Calculated properties

Within HISS, Ti on Hf's site near the interface of monoclinic HfO2(001) on amorphous SiO2 (0.8 Å into the monoclinic HfO2 from interface 2, at a site bonded to 7 O) (remark: one site in one model; one charge is only metastable; the same calculation in HSE06 missed its lab check) is found to have a (-1/-2) charge transition level above the VBM of monoclinic HfO$_2$ of 7.17 eV.